First-principles data

Q: What does rVV10 give for WMoSSe₃ (P3m1)?
A: The lowest optical phonon at the zone centre (negative if imaginary) is 23.85 cm⁻¹.

Q: What does PBEsol give for BaAg₂F₈ (I422) (remark: doubtful: the cell is unstable against strain in DFT)?
A: The elastic constant C11 is 26.47 GPa, the elastic constant C12 is 19.20 GPa, the elastic constant C13 is 21.53 GPa, the elastic constant C33 is 58.28 GPa and the elastic constant C44 is -19.16 GPa.

Task: estimate the HSE06 result for ilmenite-type MnNiO3 (R-3).
Answer: net magnetic moment 0.20 μB/atom
Measurements on MnNiO3 (R-3) find a saturation moment per atom of 0.088 μB (298 K, room temperature, not ground state).

Q: What does HSE06+D3(BJ) give for ordered Al₂Se₁.₅S₁.₅ (Cm) (uniaxial ε_[001] = +1%, ε⊥ = 0)?
A: The theoretical band gap is 2.25 eV.

Task: estimate the PBE0 result for ScGaBi₂S₆ (Pm).
Answer: transverse speed of sound in a polycrystal 1.909 km/s and elastic Debye temperature 215.8 K

Task: estimate the PET-OMat-S (machine-learned potential) result for La₄Ni₃Ir (Pm).
Answer: bulk modulus 44 GPa

Q: What does PET-OMat-S (machine-learned potential) give for BaTiIrIn (F4̄3m)?
A: The lowest optical phonon at the zone centre (negative if imaginary) is 56.80 cm⁻¹.

Q: What does r2SCAN give for NiCu₂Al (F4̄3m) (remark: without LO-TO splitting)?
A: The highest zone-center phonon frequency is 318 cm-1.

Q: What does HSE06 give for KLiBe₂P₂ (C2/m)?
A: The theoretical band gap is 2.12 eV.

Q: What does LDA give for BaAuAlGe2 (I4mm)?
A: The density of states within about 0.2 eV of the Fermi level is 0.346 states/eV per atom.

Task: estimate the PBEsol result for LaSi₄Ge (Cm).
Answer: density of states within about 0.4 eV of the Fermi level 0.457 states/eV per atom, shear modulus (Hill average) 46.33 GPa, Young's modulus (Hill average) 118.0 GPa, highest zone-centre vibration of the computed cell 386.6 cm⁻¹, energy of mixing from LaGe5 and LaSi5 in the Immm structure 17.04 meV/atom and Poisson's ratio (Hill average) 0.274

Task: estimate the HISS result for Mn₇S₃Te₄ (Imm2) (constrained to the Zn₇S₃Te₄ lattice).
Answer: net magnetic moment 2.50 μB/atom